DFT results

At the MS2 level, K2SiO3 in P21/c shows a calculated minimum direct energy gap of 4.28 eV.

At the revPBE level, yttrium iron garnet (Y3Fe5O12) shows a calculated minimum direct energy gap of 0.83 eV. Measurements on Y3Fe5O12 (Ia-3d) find a band gap of 3.0 eV.

According to r²SCANh, skutterudite iridium triantimonide has a calculated minimum direct energy gap of 0.80 eV.

According to DFT-r2SCAN, Ba5Ta4O15 in P-3m1 has a calculated minimum direct energy gap of 3.61 eV.

According to PBE0, holmium orthocobaltite in No. 62 (remark: 4f levels left out) has a calculated minimum direct energy gap of 4.02 eV.

According to r²SCAN0, marcasite iron ditelluride in No. 58 (on the r2SCAN structure) has a calculated minimum direct energy gap of 2.32 eV.

According to B3LYP, Cs2 In2 O16 Te6 in No. 2 has a calculated minimum direct energy gap of 4.77 eV.

At the r²SCAN0 level, LBO (LBO) shows a calculated minimum direct energy gap of 9.57 eV. In experiments on it, the band gap is 7.78 eV (298 K, direct).